With ωB97X-D3(BJ), we obtain for gaseous LaCl2(OEt)⁻ (doublet, anion of: dichloro(ethoxo)lanthanum) a La-Cl distance (center to ligand) of 2.690 Å, a La-O distance of 2.182 Å, a Cl-La-Cl angle of 114 degrees, a smallest Cl-La-O angle of 109 degrees and a largest Cl-La-O angle of 111 degrees.